DFT results

## AsLa2PPdPt [Cm, #8]
r²SCAN results
average distance between P and its 3 nearest neighbours: 2.433 Å
average distance between As and its 3 nearest neighbours: 2.556 Å